Simulation summary

compound & case & functional & remark & result \\
\hline
Ga2O3 (amorphous) & Ga atom (bonded to 4 O and 1 H; to 4 O without the defect; 1.76 Å from the defect) at an O vacancy holding two H (charge +2; as one H on metal and a hydroxyl; the missing O was bonded to 3 Ga; nearest metals Ga at 1.8 Å, Ga at 1.8 Å, Ga at 2.3 Å, Ga at 2.9 Å and Ga at 3.3 Å) & r²SCAN & such values missed their lab check; a learned potential made the glass & ⁷¹Ga C_Q -18.3 MHz; EFG asymmetry parameter η 0.67 \\
amorphous ternary oxide containing indium and gallium in a mole ratio of 2 to 1 & Ga atom (bonded to 4 O; 3.59 Å from the defect) at an O vacancy (charge 0; the missing O was bonded to 2 In and 2 Ga; nearest metals Ga at 1.6 Å, Ga at 1.7 Å, In at 2.6 Å, In at 2.8 Å and Ga at 3.4 Å) & r²SCAN & such values missed their lab check; a learned potential made the glass; includes a lasting rearrangement of the glass & ⁷¹Ga C_Q 22.8 MHz; EFG asymmetry parameter η 0.32 \\
amorphous ternary oxide containing indium and gallium in a mole ratio of 1 to 1 & Ga atom (bonded to 4 O; 2.65 Å from the defect) at interstitial H (charge -1; as H on metal; nearest metals Ga at 1.7 Å, In at 1.8 Å, Ga at 2.7 Å, In at 3.1 Å and Ga at 3.3 Å) & LAK on r²SCAN geometries & such values missed their lab check; a learned potential made the glass; usually not the lowest form at this charge; includes a lasting rearrangement of the glass & ⁷¹Ga C_Q -19.5 MHz \\
a-InGaZnO (In:Ga:Zn = 1:4:1) & Ga atom (bonded to 4 O; 3.29 Å from the defect) at interstitial H (charge -1; as H on metal; nearest metals Ga at 1.8 Å, In at 1.9 Å, Ga at 2.2 Å, Ga at 3.2 Å and Ga at 3.3 Å) & LAK on r²SCAN geometries & such values missed their lab check; a learned potential made the glass; usually not the lowest form at this charge; includes a lasting rearrangement of the glass & ⁷¹Ga C_Q -13.6 MHz \\
amorphous ternary oxide containing gallium and zinc in a mole ratio of 5 to 1 & Ga atom (bonded to 5 O; 3.51 Å from the defect) at interstitial H (charge -1; as a hydroxyl; nearest metals Zn at 2.5 Å, Ga at 2.5 Å, Ga at 2.6 Å, Ga at 2.6 Å and Ga at 2.8 Å) & LAK on r²SCAN geometries & such values missed their lab check; a learned potential made the glass; metals trap two of the electrons & ⁷¹Ga C_Q 17.7 MHz \\
amorphous ternary oxide containing gallium and zinc in a mole ratio of 2 to 1 & Ga atom (bonded to 4 O; 1.71 Å from the defect) at an O vacancy (charge +2; the missing O was bonded to 3 Ga; nearest metals Ga at 1.7 Å, Ga at 1.9 Å, Ga at 2.5 Å, Ga at 3.3 Å and Zn at 3.3 Å) & LAK on r²SCAN geometries & such values missed their lab check; a learned potential made the glass; includes a lasting rearrangement of the glass & ⁷¹Ga C_Q 17.2 MHz \\
amorphous ternary oxide containing gallium and zinc in a mole ratio of 1 to 5 & Ga atom (bonded to 4 O; 3.59 Å from the defect) at interstitial H (charge -1; as H on metal; nearest metals Zn at 1.7 Å, Zn at 1.8 Å, Zn at 2.8 Å, Zn at 3.3 Å and Zn at 3.4 Å) & LAK on r²SCAN geometries & such values missed their lab check; a learned potential made the glass; usually not the lowest form at this charge & ⁷¹Ga C_Q 7.8 MHz \\
a-InGaZnO (In:Ga:Zn = 3:1:1) & Ga atom (with a share of the trapped electrons; neighbours O at 1.89, 1.89 and 1.93 Å; nearest metal Ga at 2.45 Å; 4.5 Å from the defect) at interstitial H (charge -1; as a hydroxyl; nearest metals Zn at 2.5 Å, In at 2.6 Å, In at 2.6 Å, Ga at 2.6 Å and In at 2.9 Å) & r²SCAN & such values missed their lab check; a learned potential made the glass; metals trap two of the electrons, and in HSE06 such forms are almost never as stable as charge +1; includes a lasting rearrangement of the glass & ⁷¹Ga C_Q -16.9 MHz; EFG asymmetry parameter η 0.38 \\
amorphous In-Ga-Zn oxide (In:Ga:Zn = 1:2:1) & Ga atom (bonded to 4 O; 3.81 Å from the defect) at an O vacancy with two H 2.2 and 4.7 Å away (charge +2; as one H on metal and a hydroxyl; the missing O was bonded to 2 In, 1 Ga and 1 Zn; the metals nearest to the vacant site are Zn at 2.0 Å, Ga at 2.1 Å, In at 2.5 Å, In at 2.9 Å and Ga at 3.2 Å) & LAK on r²SCAN geometries & such values missed their lab check; a learned potential made the glass & ⁷¹Ga C_Q 15.1 MHz \\
amorphous ternary oxide containing gallium and zinc in a mole ratio of 1 to 1 & Ga atom (bonded to 4 O; 3.57 Å from the defect) at an O vacancy (charge 0; the missing O was bonded to 1 Ga and 3 Zn; nearest metals Zn at 1.4 Å, Zn at 1.8 Å, Zn at 2.1 Å, Ga at 2.2 Å and Ga at 3.5 Å) & HSE06 on r²SCAN geometries & such values missed their lab check; a learned potential made the glass & ⁷¹Ga C_Q -10.8 MHz \\
a-InGaZnO (In:Ga:Zn = 4:2:3) & Ga atom (bonded to 4 O; 3.92 Å from the defect) at an O vacancy (charge +2; the missing O was bonded to 4 In; nearest metals In at 2.3 Å, In at 2.5 Å, In at 2.6 Å, Zn at 3.2 Å and In at 3.4 Å) & r²SCAN & such values missed their lab check; a learned potential made the glass & ⁷¹Ga C_Q -13.6 MHz; EFG asymmetry parameter η 0.61 \\
amorphous In-Ga-Zn oxide (In:Ga:Zn = 2:3:1) & Ga atom (with a share of the trapped electrons; neighbours O at 1.92, 1.92 and 1.93 Å; nearest metal Zn at 2.54 Å; 1.42 Å from the defect) at an O vacancy with one H 2.5 Å away (charge -1; as H on metal; the missing O was bonded to 2 Ga and 1 Zn; the metals nearest to the vacant site are Ga at 1.4 Å, Zn at 1.6 Å, Ga at 2.9 Å, Ga at 3.4 Å and Zn at 3.4 Å) & r²SCAN & such values missed their lab check; a learned potential made the glass; metals trap two of the electrons, and in HSE06 such forms are almost never as stable as charge +1 & ⁷¹Ga C_Q -28.6 MHz; EFG asymmetry parameter η 0.62 \\
amorphous ternary oxide containing indium and gallium in a mole ratio of 1 to 2 & Ga atom (bonded to 4 O at 1.83 to 1.87 Å) (the lower in coupling of 2 such), defect-free quenched configuration #6 & LAK on r²SCAN geometries & such values missed their lab check; a learned potential made the glass & ⁷¹Ga C_Q -12.9 MHz \\
amorphous In-Ga oxide (In:Ga = 1:5) & Ga atom (bonded to 4 O; to 5 O without the defect; 2.64 Å from the defect) at an O vacancy with two H 4.0 and 5.8 Å away (charge +2; as one H on metal and a hydroxyl; the missing O was bonded to 3 Ga; the metals nearest to the vacant site are Ga at 2.1 Å, Ga at 2.2 Å, Ga at 2.6 Å, Ga at 2.8 Å and Ga at 3.0 Å) & HSE06 on r²SCAN geometries & such values missed their lab check; a learned potential made the glass; includes a lasting rearrangement of the glass & ⁷¹Ga C_Q 24.2 MHz \\
amorphous In-Ga-Zn oxide (In:Ga:Zn = 2:1:2) & Ga atom (with a share of the trapped electrons; neighbours O at 1.92, 1.94 and 2.01 Å; nearest metal Zn at 2.49 Å; 1.58 Å from the defect) at an O vacancy (charge 0; the missing O was bonded to 2 In, 1 Ga and 1 Zn; nearest metals Zn at 1.5 Å, Ga at 1.6 Å, In at 2.7 Å, In at 2.7 Å and Zn at 3.2 Å) & LAK on r²SCAN geometries & such values missed their lab check; a learned potential made the glass & ⁷¹Ga C_Q -16.1 MHz; EFG asymmetry parameter η 0.56 \\
a-InGaZnO (In:Ga:Zn = 3:1:2) & Ga atom (bonded to 4 O; 3.87 Å from the defect) at interstitial H (charge -1; as H on metal; nearest metals Zn at 1.6 Å, Zn at 1.8 Å, Zn at 3.0 Å, Zn at 3.6 Å and Ga at 3.7 Å) & r²SCAN & such values missed their lab check; a learned potential made the glass; usually not the lowest form at this charge; includes a lasting rearrangement of the glass & ⁷¹Ga C_Q 19.2 MHz; EFG asymmetry parameter η 0.56 \\
amorphous InGaZnO4 of low density (5.24 g/cm³) & Ga atom (bonded to 4 O; 3.74 Å from the defect) at interstitial H (charge -1; as a hydroxyl; nearest metals Zn at 2.6 Å, In at 2.7 Å, Ga at 3.4 Å, Ga at 3.5 Å and Zn at 3.6 Å) & LAK on r²SCAN geometries & such values missed their lab check; a learned potential made the glass; metals trap two of the electrons, and in HSE06 such forms are almost never as stable as charge +1; includes a lasting rearrangement of the glass; the sign means little, as η is near 1 & ⁷¹Ga C_Q 14.4 MHz \\
amorphous ternary oxide containing indium and gallium in a mole ratio of 3 to 1 & Ga atom (bonded to 4 O at 1.82 to 1.94 Å), defect-free quenched configuration #8 & LAK on r²SCAN geometries & such values missed their lab check; a learned potential made the glass & ⁷¹Ga C_Q 17.6 MHz \\
amorphous In-Ga-Zn oxide (In:Ga:Zn = 1:3:2) & Ga atom (with a share of the trapped electrons; neighbours O at 1.86, 1.90, 1.91 and 2.10 Å; nearest metal In at 2.74 Å; 1.76 Å from the defect) at an O vacancy (charge 0; the missing O was bonded to 1 In and 2 Ga; nearest metals Ga at 1.8 Å, In at 1.8 Å, Ga at 2.8 Å, Ga at 3.3 Å and Zn at 3.3 Å) & HSE06 on r²SCAN geometries & such values missed their lab check; a learned potential made the glass & ⁷¹Ga C_Q 22.7 MHz; EFG asymmetry parameter η 0.81 \\